TaMn2 [P63/mmc] by r²SCAN → near-Fermi-level density of states (DOS, window half-width ≈ 0.4 eV) 0.882 states/eV per atom, spin polarisation of the electronic states near the Fermi level 26.29 %, maximum local spin moment 1.558 Bohr magnetons
Fe3Co2Pt [#123], -0.75% biaxial strain in the (001) plane by MACE-MPA-0 (machine-learned potential) → atomic volume 12.5 Å³ per atom
WMoS3Te [P3m1], +1.5% biaxial strain in the (0001) plane by PBE+D3(BJ) → cell length a 3.283 angstrom, unit-cell edge length c 12.38 angstrom, density ρ 7.235 g/cc, average nearest-neighbor distance 2.473 angstrom, shortest center-to-vertex distance in the S coordination polyhedron 2.415 angstrom, d_max from S to its first coordination shell 2.432 angstrom
Ni2GaBi [Pmc21], +2.4% uniaxial strain along [001] by DFT-LDA → near-Fermi-level density of states (DOS, window half-width ≈ 0.2 eV) 0.358 states/eV per atom, total energy per atom referenced to zero strain 1.097 meV atom⁻¹, axial stress under uniaxial loading (tensile positive) 0.966 GPa